InGaZnO4 in a low-density amorphous state at 5.24 g/cm³, O atom (neighbours Ga at 1.84 Å (which has 3 O), Ga at 1.88 Å (4 O), Zn at 2.06 Å (4 O); 2.85 Å from the defect) at an O vacancy (charge +1; the missing O was bonded to 1 Ga and 2 Zn; nearest metals Ga at 1.8 Å, Zn at 2.0 Å, Zn at 2.2 Å, Zn at 3.0 Å and Ga at 3.6 Å) by HSE06 on r2SCAN geometries (remark: a learned potential made the glass; this form is never the stable one in HSE06) => net s spin on the atom (in its PAW sphere) 0.007 electrons, net p spin on the atom (in its PAW sphere) 0.030 electrons